Computed values

With HSE, we obtain for MgCdHgZnO4 [Cm] (remark: doubtful: it includes the strain energy of another functional's geometry) a mixing enthalpy with respect to Cm MgCd2ZnO4 and Cm MgHg2ZnO4 of -0.525 meV per atom.